DFT results

formula, symmetry, case, method, remark, result
gaseous HfF2, -, name: hafnium difluoride, CCSD(T)//ωB97X-D3(BJ), not checked against measurements; spin-contaminated, anion vertical detachment energy 1.12 eV
"the third transition state in the aqueous cleavage of the Si-Si bond of Si(OH)2-Si on an edge of a ten-atom cage cut from silicon and capped with H, as on a (100) face (a cluster model of silicon) by HF", -, "3 further explicit waters, etchant at 1 mol/L, associative path; at this point: 2 H transfers", B3LYP-D4/C-PCM, -, Si-Si distance (bond to the leaving group) 4.154 Å; magnitude of the imaginary frequency 825 cm-1
Ge(111):H (1 H per top Ge), -, "etch step (*Ge)3GeH + H2O(g) → (*Ge)2GeH(OH) + *GeH (H2O breaking the Ge-Ge back bond), 1.25 nm² surface cell", HSE06-D3(BJ)//r²SCAN+rVV10, r2SCAN+rVV10 missed its lab check on barriers, activation barrier (from the adsorbed state) 2.12 eV; transition-state energy (relative to the separated reactants) 2.01 eV; reverse barrier 0.97 eV; overall barrier (largest rise from any state to a later one) 2.12 eV
reaction PtCl2(CO)2(g) + H2(g) → Pt(s) + 2 CO(g) + 2 HCl(g), -, -, ωB97M-V with measured sublimation enthalpies, this method missed its lab check, reaction enthalpy at 298 K -0.10 eV
bare (100) face of TiN, -, "reaction BuCCH → C6H10* (in which its C bonds to the surface's N; BuCCH = 1-hexyne), 1.16 nm² periodic slab, gas held at 10 Pa", transition-state theory on r²SCAN+rVV10, this method missed its lab check on sticking probabilities; with estimated vibrations, log10 of the prefactor of the reaction from the adsorbed state in s⁻¹ (250 °C) 13.2; log10 of the rate constant of the reaction from the adsorbed state in s⁻¹ (250 °C) 4.2
amorphous HfO2 with 6.7 OH per nm², -, "reaction O-[C3H9Si]* + HfCp2Cl2 → O-Hf(C5H5)2Cl* + [C3H9Si]Cl (HfCp2Cl2 = dichlorobis(cyclopentadienyl)hafnium) at a full inhibitor layer of (dimethylamino)trimethylsilane (bound by SiMe3(NMe2) + H* → SiC3H9* + C2H7N; 2.5 per nm²), less one molecule per cell,, 1.19 nm² cell, gas at 10 Pa", transition-state theory on rev-vdW-DF2//r²SCAN+rVV10, not checked against measurements; one patch of a glass that a learned potential made; with estimated vibrations, log10 of the rate constant of the reaction from the adsorbed state in s⁻¹ (250 °C) -13.4
Ti(OiPr)4 adsorbed on a free monolayer of h-BN, -, "non-dissociative adsorption, θ = 0.74 nm⁻²", HSE06-D3//r²SCAN+rVV10, not checked against measurements, adsorption energy (negative if bound) -0.97 eV
"butanal adsorbed on Si(100)-(2×1), with one OH and one H on each dimer, and every OH on the same side of the row", -, "non-dissociative adsorption, θ = 0.85 nm⁻²", r²SCAN+rVV10, "at best metastable, as a reacted form is lower in r2SCAN+rVV10", net Bader charge on the adsorbate 0.01 e; vacuum level shift on adsorption -0.42 eV
a shorted capacitor of wurtzite Al0.67Sc0.33N (0001) between Si-ended NiSi2(111) electrodes, -, "8 cation planes thick, ordered alloy with zigzag chains of the rarer cation, fluorite-type NiSi2 strained to fit the film, abrupt single-domain model, polarized from bottom to top, with one N moved from the film's outermost layer into the electrode at the top interface, one per 83 Å², neutral cell", r²SCAN+rVV10, not checked against measurements; includes the electrode's rearranging, energy to move that N into the electrode 4.77 eV
"amorphous mixed oxide of indium, gallium and zinc in the atomic proportions 4:1:1", -, "O atom (bonded to 4 In; 2.59 Å from the defect) at an O vacancy holding two H (charge 0; as two H on metals; the missing O was bonded to 3 In and 1 Ga; nearest metals In at 2.2 Å, In at 2.2 Å, In at 2.2 Å, Ga at 2.3 Å and In at 3.1 Å)", LAK on r²SCAN geometries, such values missed their lab check; a learned potential made the glass, quadrupole coupling C_Q of ¹⁷O 2.79 MHz
aqueous reaction HOOCCOOH + Zn(OH)(OSn(OH)3)(H2O)2 → Zn(OH)(OC(O)(C(O)(OH)))(H2O)2 + Sn(OH)4, -, "undissociated solutes at 1 mol L⁻¹ in pure water, no explicit solvent molecules", PBE0-D3(BJ)/SMD//B3LYP-D4, checked against only a few measurements, Gibbs energy of reaction at 25 °C -75.3 kJ/mol
splitting of a free RuOI2 molecule into neutral RuI2 and O fragments, -, -, B2GP-PLYP-D3(BJ)//ωB97X-D3(BJ), not checked against measurements; a ground state's spin is unsure, bond dissociation energy at 0 K 5.03 eV
bare W(110), -, "reaction HfCp2Me2 → Hf(C5H5)2Me* + Me* (HfCp2Me2 = bis(cyclopentadienyl)dimethylhafnium) at a full inhibitor layer of 3-hexyne (bound by hexyne → C6H9* + ½ H2; 3.4 per nm²), 1.48 nm² cell, gas at 10 Pa", transition-state theory on r²SCAN+rVV10, not checked against measurements; with estimated vibrations, Arrhenius activation energy of the reaction from the adsorbed state (250 °C) 2.94 eV; log10 of the prefactor of the reaction from the adsorbed state in s⁻¹ (250 °C) 10.0; log10 of the rate constant of the reaction from the adsorbed state in s⁻¹ (250 °C) -18.3; log10 of the reaction probability per collision (250 °C) -31.1
adsorbate-free GaAs(001) with the c(4×4)α structure, -, "neutral Sb atom on As's site, 1.28 nm² surface cell", rev-vdW-DF2//r²SCAN+rVV10, r2SCAN+rVV10 missed its lab check, segregation energy from the eighth atomic layer to the sixth atomic layer (negative if favourable) 0.00 eV
gas-phase dissociation SeMe(SMe)⁻ → Se(SMe) + CH3⁻, -, -, ωB97M-V//ωB97X-D3(BJ), not checked against measurements, dissociation energy at 0 K 2.61 eV
gaseous Rh(CO), -, name: carbonylrhodium, CCSD(T)//ωB97X-D3(BJ), not checked against measurements, vertical ionization energy 7.97 eV; adiabatic ionization energy 7.86 eV; vertical electron affinity 1.23 eV; adiabatic electron affinity 1.46 eV; anion vertical detachment energy 1.64 eV
Al3Zr, Pm-3m, -, RPBE + defect scattering theory, not checked against measurements; this defect holds the excess only below a site fraction of about 8e-04 at 400 °C, "residual resistivity per at.% of excess Zr (dilute limit, with Al vacancy as the compensating defect) 19.9 μΩ cm"
amorphous InGaZnO4 with a low mass density of 5.24 g cm⁻³, -, "O atom (bonded to 2 In and 1 Zn; 3.53 Å from the defect) at an O vacancy holding one H (charge -1; as H on metal; the missing O was bonded to 1 In, 1 Ga and 1 Zn; nearest metals Zn at 1.6 Å, Ga at 2.1 Å, In at 2.7 Å, In at 3.6 Å and In at 3.7 Å)", HSE06 on r²SCAN geometries, "such values missed their lab check; a learned potential made the glass; metals trap two of the electrons, and in HSE06 such forms are almost never as stable as charge +1; includes a lasting rearrangement of the glass", quadrupole coupling C_Q of ¹⁷O 4.93 MHz
AuSrSi3, I4mm, at the r2SCAN equilibrium geometry, r²SCAN+SOC + Boltzmann transport with a constant relaxation time, the same calculation in r2SCAN missed its lab check on Hall coefficients for a constant mean free path; so anisotropic that a polycrystal's value can lie far from the mean, ordinary weak-field Hall coefficient at 295 K (negative if electron-like) (field along a) 5.50 ×10⁻¹⁰ m³/C; ordinary weak-field Hall coefficient at 295 K (negative if electron-like) (field along c) 6.05 ×10⁻¹⁰ m³/C; ordinary weak-field Hall coefficient at 295 K (negative if electron-like) (averaged over directions) 5.68 ×10⁻¹⁰ m³/C
gas-phase ion-pair formation e⁻ + ZrCl3(OiPr) → ZrCl2(OiPr)⁺ + Cl⁻ + e⁻, -, -, B2GP-PLYP-D3(BJ)//ωB97X-D3(BJ), not checked against measurements, thermochemical threshold energy at 0 K 8.48 eV
amorphous SiO2 surface with an OH density of 4.1 nm⁻², -, "reaction O-H* + HfCp(NMe2)3 → O-Hf(C5H5)(NMe2)2* + HNMe2 (HfCp(NMe2)3 = (cyclopentadienyl)tris(dimethylamido)hafnium) at a full inhibitor layer of HCOOH (bound by HCOOH + OH* → CHO2* + H2O; 4.1 per nm²), less one molecule per cell,, 1.45 nm² supercell", HSE06-D3(BJ)//r²SCAN+rVV10, not checked against measurements; one patch of a glass that a learned potential made; other bonds change too; the slab has a lower form, reaction energy (from the separated reactants to the adsorbed products) -1.53 eV; reaction energy (from the separated reactants to the separated products) -1.29 eV
SiCl4 adsorbed on the Si-terminated HfSi(210) surface (b < c < a), -, -, rev-vdW-DF2, -, shortest bond from adsorbate Cl to surface Hf 2.79 Å; longest Cl-Si bond length within the adsorbate 2.09 Å
single magnesium atom substituted into the molybdenum lattice 4.6 Å beneath the (100) face, -, -, BEEF-vdW on rescaled rev-vdW-DF2 geometries, "the same calculation in rev-vdW-DF2 missed its lab check on pure metals; run without spin, though it may be magnetic", "substitution energy (Mg taken from solid Mg, Mo returned to solid Mo) 1.24 eV"
Ru, P63/mmc, "Re replacing Ru at the I2 fault, (0001) plane,", r2SCAN, this method missed its lab check; the reference site may not be converged, change in the fault energy per 1% of sites (estimated for a dilute random solution) 0.1 mJ/m²